First-principles data

With r²SCAN+rVV10, we obtain for Al2MgS2Te2 in P-3m1 an atomic volume of 26 A^3/atom.

With DFT-r2SCAN, we obtain for a (111)-oriented AlNiPt6 surface in P4/mmm a work function of 5.1 eV.

With DFT-r2SCAN, we obtain for a (01-11)-oriented Li2PbTe2 surface in P-3m1 a surface energy per unit area of 0.2 J m⁻².

Calculations on Co2B (dicobalt boride) in I4/mcm with DFT-r2SCAN yield a calculated density of 8.29 g/cm^3, a formation energy ΔEcp relative to the most competing phases of 9 meV atom⁻¹, a cohesive energy (E_coh) of 5.40 eV atom⁻¹ and a DOS(EF) of 0.41 per eV per atom. As measured, it has a density of 8.048 g/cm³ (X-ray).

With DFT-r2SCAN, we obtain for Co2PSi3 in Pn-3m an enthalpy of formation of -0.4 eV atom⁻¹.

Calculations on Ta3Ir4Al2Sb3 in Fmm2 with r²SCAN+rVV10 yield a calculated density of 12.54 g/cm^3, a formation energy ΔEcp relative to the most competing phases of 18 meV atom⁻¹ and a cohesive energy (E_coh) of 6.58 eV atom⁻¹.

Calculations on a (111)-oriented BaLa2O4 surface in Fd-3m with r²SCAN+rVV10 (remark: perhaps lowered by a distortion) yield a surface energy per unit area of 1.0 J m⁻².

With the study of adsorption in BEEF-vdW (on RPBE's structures), we obtain for the (001) surface of Sr3Ir8Ge7Si in P4mm (slab: large) a σ_BEEF-vdW(ΔE_ads(H)) of 0.19 eV, a standard deviation σ_BEEF of the binding energy of adsorbed CO of 0.15 eV and a BEEF-vdW ensemble uncertainty in the adsorption energy difference between H and CO of 0.11 eV.

Calculations on Au7Hg in I4/mmm with DFT-r2SCAN yield a B0 of 140 GPa.

With DFT-r2SCAN, we obtain for a (111)-oriented AuCa surface in Cmcm a work function of 3.0 eV.

Calculations on ordered Cd0.5Zn0.5Se in P-4m2 with r²SCAN+rVV10 yield a G of 20 GPa and a tensile modulus of 55 GPa.

With DFT-HSE06, we obtain for BiKSe4Zn2 in P-3m1 an atomic volume of 27 A^3/atom.

With r²SCAN, against HSE06's band edges, we obtain for interstitial F in AlTaO4 in Pbcn a donor transition level below the conduction band minimum of 2.44 eV, an acceptor ionisation energy (EA − EV) of 2.51 eV and a depth of the defect's deepest level from the nearer band edge of 2.44 eV.

Calculations on a (10-13)-oriented IrNiSb surface in P6_3/mmc (non-spin-polarized) with DFT-r2SCAN yield a surface energy per unit area of 0.4 J m⁻².

Calculations on Sr16Ti15TeO48 in R3m (no spin) with DFT-HSE06 yield an atomic volume of 12 A^3/atom.

With r²SCAN+rVV10, we obtain for CdLi2S4Sn in C222_1 a calculated density of 3.29 g/cm^3, a formation energy ΔEcp relative to the most competing phases of 41 meV atom⁻¹ and a cohesive energy (E_coh) of 3.51 eV atom⁻¹.

Calculations on I6PdRb8 in Pm-3m with r²SCAN+rVV10 yield a total magnetic moment per atom of 0.0 μB per atom.

Calculations on Sn7Ge24MoTe32 in R3m with DFT-HSE06 yield a computed Eg of 0.0 eV.

Calculations on Ba4H6Lu2NaO6Sc in P4nc with DFT-r2SCAN yield an enthalpy of formation of -2.1 eV atom⁻¹.

Calculations on CsLaMgTe3 in Cmcm with DFT-HSE06 yield a computed direct band gap of 2.65 eV and a bandgap calculated with spin–orbit coupling (SOC) of 2.27 eV.

Calculations on interstitial Na in SiO2 in Ia-3 with the study of a defect (r²SCAN, against HSE06's band edges, with one trapped carrier's self-interaction removed) yield a ΔHf of the defect at EF = E_VBM + Eg/2 in its most favorable growth limit of 0.18 eV and a mid-gap formation enthalpy ΔHf of the Na interstitial (Δμ_Na = 0 relative to the element) of -0.85 eV.

Calculations on Cu3Li3MgTe4 in R3m with r²SCAN+rVV10 yield a B0 of 54 GPa.

Calculations on Ho2NaO4Rb in P-6m2 with DFT-PBEsol (remark: 4f moments left out) yield a total magnetic moment per atom of 0.0 μB per atom.

Calculations on cubic O8Ti3Zn2 with r²SCAN (on a learned potential's structures, which DFT didn't relax again where its forces were small, with any size correction from that potential's own relaxations) yield an Em(V_O) along the lowest-barrier path of 0.79 eV.

Calculations on AsCdRb in P6_3/mmc with r²SCAN+rVV10 yield an atomic volume of 31 A^3/atom.

With DFT-r2SCAN, we obtain for Si4TcV in Cmmm an atomic volume of 13 A^3/atom.

With DFT-r2SCAN, we obtain for CuNiO2 in C2/m a max. atomic moment of 1.55 Bohr magnetons and a magnetization of 0.00 T.

Calculations on CoZn in P4/mmm with DFT-r2SCAN yield a calculated density of 8.56 g/cm^3, a formation energy ΔEcp relative to the most competing phases of 71 meV atom⁻¹, a cohesive energy (E_coh) of 3.09 eV atom⁻¹ and a DOS(EF) of 0.59 per eV per atom.

With DFT-r2SCAN, we obtain for Al12O24SnSr8 in Pm-3m a total magnetic moment per atom of 0.0 μB per atom.

Calculations on Cr on the Ge site in Ge7O27Si5Sr3 in P1 with r²SCAN, against HSE06's band edges yield a donor transition level below the conduction band minimum of 3.40 eV, an acceptor ionisation energy (EA − EV) of 3.54 eV and a depth of the defect's deepest level from the nearer band edge of 2.22 eV.

With r²SCAN+U, we obtain for SrCa7PbCu7F32 in P2 a B0 of 77 GPa.

Calculations on Ga3MnNb11O36W in P1 with DFT-r2SCAN yield a calculated density of 5.51 g/cm^3 and a formation energy ΔEcp relative to the most competing phases of 77 meV atom⁻¹.